r2SCAN meta-GGA gives Y2SiO4Se in Pbcm an incompressibility of 117 GPa.
r2SCAN+rVV10 gives SrCaAuSb in F-43m an incompressibility of 47 GPa.
r2SCAN meta-GGA predicts that Ba8Zr3Sb4O24 in I4/mmm has an incompressibility of 138 GPa.
r2SCAN meta-GGA gives CaZrS3 in Pnma an incompressibility of 73 GPa.
r2SCAN meta-GGA predicts that alpha-manganese telluride has an incompressibility of 54 GPa. In experiments on MnTe (P63/mmc), the bulk modulus is 54 GPa.
r2SCAN meta-GGA predicts that CsMgPO4·6H2O in F-43m has an incompressibility of 50 GPa.
r2SCAN meta-GGA predicts that Y2MnZnC in P4/mmm has an incompressibility of 88 GPa.
r2SCAN meta-GGA predicts that ordered Hf0.5Zr1.5Au in P4mm has an incompressibility of 130 GPa.
r2SCAN meta-GGA gives Ba2YIrO6 in Fm-3m an incompressibility of 153 GPa.
r2SCAN meta-GGA gives potassium magnesium chloride in P4/mbm an incompressibility of 36 GPa.
r2SCAN+U predicts that huntite-type yttrium iron borate in R32 has an incompressibility of 182 GPa.
r2SCAN meta-GGA gives β-BaZn2As2 in I4/mmm an incompressibility of 55 GPa.
r2SCAN+rVV10 gives BaPdSb in I41md an incompressibility of 60 GPa.
r2SCAN meta-GGA gives Ag6SiO4(SO4) in I41/amd an incompressibility of 86 GPa.
r2SCAN meta-GGA gives IrAg2Zn5 in I4/mmm an incompressibility of 130 GPa.
r2SCAN meta-GGA gives Zr2TiAuC in P4/mmm an incompressibility of 165 GPa.
r2SCAN meta-GGA gives Pd5Bi in C2/m an incompressibility of 155 GPa.
r2SCAN+U gives CuCo(PO4)2 in P21/m an incompressibility of 53 GPa.
r2SCAN meta-GGA gives Ti2Ta3Al3 in Pmmm an incompressibility of 150 GPa.
r2SCAN meta-GGA predicts that Nb2CuC in P63/mmc has an incompressibility of 190 GPa.
r2SCAN meta-GGA predicts that MnCoAl5 in P4/mmm has an incompressibility of 109 GPa.
r2SCAN+rVV10 predicts that BaSrZnS3 in Pnma has an incompressibility of 53 GPa.
r2SCAN+rVV10 gives UCl3·6H2O in P2/c an incompressibility of 26 GPa.
r2SCAN meta-GGA predicts that HfCoRu2B in P4/mmm has an incompressibility of 232 GPa.
r2SCAN meta-GGA gives niobium dioxide in P21/c an incompressibility of 230 GPa. In experiments on NbO2 (tetragonal, I41/a), the bulk modulus is 235.42 GPa (296 K, adiabatic, Hill average from single-crystal constants, ultrasonic pulse).
r2SCAN meta-GGA gives Y3Si in Pnma an incompressibility of 58 GPa.
r2SCAN+rVV10 predicts that Sr2ZnP2 in Ibam has an incompressibility of 56 GPa.
r2SCAN meta-GGA predicts that KNd2CuS4 in Cmcm has an incompressibility of 52 GPa.
r2SCAN+rVV10 gives CdIn4P4Se in R3m an incompressibility of 67 GPa.
r2SCAN meta-GGA predicts that Mg3Zr2Pt2 in R-3m has an incompressibility of 100 GPa.
r2SCAN meta-GGA predicts that Ba2In7Sn in P-4m2 has an incompressibility of 40 GPa.
r2SCAN meta-GGA predicts that LiSb3O8 in P21/c has an incompressibility of 152 GPa.